Simulation summary

ε-Pu; r2SCAN meta-GGA (remark: not the ground state); density of states within about 0.2 eV of the Fermi level: 3.244 states/eV per atom; mean Fermi velocity: 2.365 10⁵ m/s; spin polarisation near the Fermi level: 72.83 %; largest spin moment on one atom: 5.492 μB
NbSnPtS6 in P3m1; DFT-LDA; density of states within about 0.2 eV of the Fermi level: 0.266 states/eV per atom
Sc3CoAl in P63/mmc; MACE-MPA-0 (machine-learned potential); lowest optical phonon at the zone centre (negative if imaginary): -47.15 cm⁻¹
C4H9N5 in C2/c, #15, biaxially strained by -1.5% in the (001) plane; B3PW91; theoretical smallest direct gap: 7.279 eV
Sn2CoLa6 in P-62m, #189; AM05; density of states within about 0.2 eV of the Fermi level: 1.384 states/eV per atom
Pt2PdSb2 in R-3m, #166, +2% [11-20] uniaxial strain; SevenNet-0 (machine-learned potential); volume: 20.5 Å³ per atom
Zn5Cd2Se7 in R3m, #160; MACE-MPA-0 (machine-learned potential); shear modulus (Hill average): 20.28 GPa; Young's modulus (Hill average): 53.66 GPa; elastic constant C11: 82.56 GPa; elastic constant C12: 35.37 GPa; elastic constant C13: 30.52 GPa; elastic constant C33: 96.81 GPa
AlNiLa in P-6m2, #187; HSE06 hybrid DFT; theoretical band gap: 0.00 eV [observed: AlNiLa (phase not stated): band gap = 0 eV (a metal, no gap)]